We ran DD-PBE0 on HSE06 geometries on La on Hf's site next to interstitial H in HfSiO4 (space group I41/amd) (charge +2, spin 1, about C1 symmetry, nucleus: O with 1 Si at 1.66 Å and 2 Hf at 2.20 to 2.31 Å, 7.76 Å from the atom with the most spin) (remark: the defect's images may have set the spin's place; the sign means little, as η is near 1) and found that its ¹⁷O quadrupolar coupling constant C_Q is -4.76 MHz. When F replacing O adjacent to Al replacing Ti in tetragonal SrTiO₃ (defect charge +1, electron spin 1/2, O lattice site with 4 O–Sr and 2 O–Ti distances averaging 2.49 Å overall, symmetry approx. C1) is calculated with r2SCAN on HSE06 geometries (remark: some of the distortion may be the host's own), the total aluminum spin population is -0.01 electrons, the total fluorine spin population is 0.00 electrons, the total oxygen spin population is 1.06 electrons, the total strontium spin population is -0.01 electrons and the total titanium spin population is -0.04 electrons. We ran PBE0-D3(BJ)//ωB97X-D3(BJ) on the gas-phase ion-pair formation e⁻ + Zr(NH2)(NMe2) → Zr(NH2)⁻ + NMe2⁺ (rearranged) + e⁻ (remark: not checked against measurements; a ground state's spin is unsure) and found that its thermochemical reaction threshold ΔE(0 K) is 9.14 eV. We ran r2SCAN on a Ga atom (neighbours O at 1.84, 1.86 and 1.88 Å; nearest metal Ga at 3.01 Å; 2.94 Å from the defect) with the most spin in its sphere at an O vacancy holding one H (charge 0; as H on metal; the missing O was bonded to 1 In and 2 Ga; nearest metals Ga at 1.8 Å, In at 2.2 Å, Ga at 2.3 Å, Ga at 3.3 Å and Ga at 3.7 Å) in amorphous In-Ga oxide (In:Ga = 1:2) (remark: not checked against measurements; a learned potential made the glass; this method's Ga and In couplings were 30 to 70% too small in two measured radicals; the isotropic part lacks core polarization; this form is never the stable one in HSE06) and found that its isotropic hyperfine parameter for ⁶⁹Ga is 2536 MHz, its ⁶⁹Ga principal HFCC (smallest in magnitude) is 2459 MHz, its gallium-69 principal hyperfine parameter A of intermediate magnitude is 2459 MHz and its principal ⁶⁹Ga HFCC (largest in magnitude) is 2689 MHz. When In on the P site in cubic InP (space group F4̄3m) (N↑ − N↓ equivalent to 2 μB at q = +2 and 3 μB at q = +1) is calculated with HISS (remark: the spin is unsure; such values missed their lab check), the vertical emission energy for radiative capture of an electron by the defect in charge state +2 is 0.84 eV and the vertical valence-band-to-defect transition energy, initial charge +2 is 0.89 eV. We ran r2SCAN on r2SCAN+rVV10 geometries on a C atom (bonded to H and 2 C, and to Si of the surface) of intact adsorbed RuCp2 on clean Si₀.₅Ge₀.₅(100)-p(2×2) with buckled dimers (0.82 nm⁻² coverage) (remark: one random arrangement of the alloy; partly dissociated, with a bond stretched by over 18%) and found that its atoms-in-molecules (AIM) charge on C in the ground state is -0.55 e, its Bader atomic charge q(C) in the core-hole final state, hole charge counted is -1.25 e and its Bader electrons gained by the adsorbate upon core-hole creation (overestimates the charge transfer) is 0.43. When a Ge vacancy near the interface of Al2O3 on Ge(001) (7.6 Å into the Ge from interface 1, the upper (001) face of Ge against Al2O3, at a site bonded to 4 Ge) is calculated with HISS (remark: one site in one model; one charge is only metastable; includes a wider rearrangement of the stack; a nearby site is lower; a lower state of another sort isn't counted; not converged with the cell's size; the same calculation in HSE06 missed its lab check), the thermodynamic transition level ε(-3/-4) relative to the Ge valence band maximum is 1.11 eV. When Rh in an interstitial position in 4H-SiC (4H polytype, charge 0, spin 1/2, about C1 symmetry, nucleus: Si with 4 C at 1.85 to 2.03 Å and 1 Rh at 2.26 Å, 1.97 Å from the atom with the most spin) is calculated with HSE06 (remark: the isotropic part lacks core polarization), the ²⁹Si a_iso is 20.8 MHz and the ²⁹Si dipolar hyperfine coupling T (A∥ = a_iso + 2T) is 0.53 MHz.